Simulation summary

crystal & system & functional & remark & result \\
\hline
single gas-phase pair of neutral Mg and Ar atoms & lowest-lying state found, central collision (b = 0), energy in the centre-of-mass frame & scalar-relativistic PBE0 & not checked against measurements & distance of closest approach (at 1 eV) 2.305 Å; distance of closest approach (at 3 eV) 1.888 Å; distance of closest approach (at 10 eV) 1.528 Å; distance of closest approach (at 30 eV) 1.233 Å; distance of closest approach (at 100 eV) 0.883 Å; distance of closest approach (at 300 eV) 0.620 Å \\
an isolated pair of neutral N and Kr atoms & lowest electronic state found, head-on collision, by centre-of-mass energy & scalar-relativistic CCSD(T) & not checked against measurements & distance of closest approach (at 1000 eV) 0.4042 Å; distance of closest approach (at 3000 eV) 0.2563 Å \\
an isolated pair of neutral Pt and Pb atoms & lowest electronic state found, head-on collision, by centre-of-mass energy & scalar-relativistic Hartree-Fock & not checked against measurements & distance of closest approach (at 300 eV) 1.061 Å; distance of closest approach (at 1000 eV) 0.803 Å; distance of closest approach (at 3000 eV) 0.602 Å \\
single gas-phase pair of neutral Ir and Pb atoms & lowest-lying state found, central collision (b = 0), energy in the centre-of-mass frame & scalar-relativistic Hartree-Fock & not checked against measurements; lacks spin-orbit coupling, which matters here & distance of closest approach (at 1 eV) 2.200 Å; distance of closest approach (at 3 eV) 2.062 Å; distance of closest approach (at 10 eV) 1.849 Å; distance of closest approach (at 30 eV) 1.603 Å; distance of closest approach (at 100 eV) 1.315 Å \\
an isolated pair of neutral Mg and Rh atoms & lowest electronic state found, head-on collision, by centre-of-mass energy & scalar-relativistic PBE0 & not checked against measurements & distance of closest approach (at 1 eV) 1.819 Å; distance of closest approach (at 3 eV) 1.695 Å; distance of closest approach (at 10 eV) 1.480 Å; distance of closest approach (at 30 eV) 1.238 Å; distance of closest approach (at 100 eV) 0.976 Å; distance of closest approach (at 300 eV) 0.735 Å \\
single gas-phase pair of neutral B and W atoms & lowest-lying state found, central collision (b = 0), energy in the centre-of-mass frame & scalar-relativistic CCSD(T) & not checked against measurements; lacks spin-orbit coupling, which matters here & distance of closest approach (at 1 eV) 1.464 Å; distance of closest approach (at 3 eV) 1.392 Å; distance of closest approach (at 10 eV) 1.248 Å; distance of closest approach (at 30 eV) 1.053 Å; distance of closest approach (at 100 eV) 0.820 Å; distance of closest approach (at 300 eV) 0.614 Å \\
single gas-phase pair of neutral Nb and Tc atoms & lowest-lying state found, central collision (b = 0), energy in the centre-of-mass frame & scalar-relativistic ωB97M-V & not checked against measurements & distance of closest approach (at 1000 eV) 0.670 Å; distance of closest approach (at 3000 eV) 0.4754 Å \\
an isolated pair of neutral Sc and La atoms & lowest electronic state found, head-on collision, by centre-of-mass energy & scalar-relativistic ωB97M-V & not checked against measurements & distance of closest approach (at 1 eV) 2.008 Å; distance of closest approach (at 3 eV) 1.891 Å; distance of closest approach (at 10 eV) 1.687 Å; distance of closest approach (at 30 eV) 1.430 Å; distance of closest approach (at 100 eV) 1.128 Å; distance of closest approach (at 300 eV) 0.864 Å \\
single gas-phase pair of neutral La and Tl atoms & lowest-lying state found, central collision (b = 0), energy in the centre-of-mass frame & scalar-relativistic CCSD(T) & not checked against measurements; lacks spin-orbit coupling, which matters here & distance of closest approach (at 1 eV) 2.390 Å; distance of closest approach (at 3 eV) 2.212 Å; distance of closest approach (at 10 eV) 1.940 Å; distance of closest approach (at 30 eV) 1.647 Å; distance of closest approach (at 100 eV) 1.318 Å \\
single gas-phase pair of neutral Co and Zn atoms & lowest-lying state found, central collision (b = 0), energy in the centre-of-mass frame & scalar-relativistic LDA & not checked against measurements & distance of closest approach (at 1 eV) 1.774 Å; distance of closest approach (at 3 eV) 1.652 Å; distance of closest approach (at 10 eV) 1.435 Å; distance of closest approach (at 30 eV) 1.212 Å; distance of closest approach (at 100 eV) 0.968 Å; distance of closest approach (at 300 eV) 0.750 Å \\
an isolated pair of neutral B and Br atoms & lowest electronic state found, head-on collision, by centre-of-mass energy & scalar-relativistic r2SCAN & not checked against measurements & distance of closest approach (at 1 eV) 1.377 Å; distance of closest approach (at 3 eV) 1.325 Å; distance of closest approach (at 10 eV) 1.205 Å; distance of closest approach (at 30 eV) 1.030 Å; distance of closest approach (at 100 eV) 0.780 Å; distance of closest approach (at 300 eV) 0.551 Å \\
single gas-phase pair of neutral Mg and Mn atoms & lowest-lying state found, central collision (b = 0), energy in the centre-of-mass frame & scalar-relativistic Hartree-Fock & not checked against measurements & distance of closest approach (at 1000 eV) 0.425 Å; distance of closest approach (at 3000 eV) 0.2773 Å \\
neutral Nb atom interacting with a second neutral Nb atom in vacuum & lowest-lying state found, central collision (b = 0), energy in the centre-of-mass frame & scalar-relativistic LDA & not checked against measurements & distance of closest approach (at 1000 eV) 0.659 Å; distance of closest approach (at 3000 eV) 0.4698 Å \\
single gas-phase pair of neutral Mo and Bi atoms & lowest-lying state found, central collision (b = 0), energy in the centre-of-mass frame & scalar-relativistic ωB97M-V & not checked against measurements; lacks spin-orbit coupling, which matters here & distance of closest approach (at 1 eV) 2.126 Å; distance of closest approach (at 3 eV) 2.018 Å; distance of closest approach (at 10 eV) 1.824 Å; distance of closest approach (at 30 eV) 1.582 Å; distance of closest approach (at 100 eV) 1.274 Å \\
single gas-phase pair of neutral H and Al atoms & lowest-lying state found, central collision (b = 0), energy in the centre-of-mass frame & scalar-relativistic Hartree-Fock & not checked against measurements & distance of closest approach (at 1000 eV) 0.1049 Å \\
single gas-phase pair of neutral Be and W atoms & lowest-lying state found, central collision (b = 0), energy in the centre-of-mass frame & scalar-relativistic Hartree-Fock & not checked against measurements; lacks spin-orbit coupling, which matters here & distance of closest approach (at 1 eV) 1.941 Å; distance of closest approach (at 3 eV) 1.730 Å; distance of closest approach (at 10 eV) 1.380 Å; distance of closest approach (at 30 eV) 1.066 Å; distance of closest approach (at 100 eV) 0.800 Å \\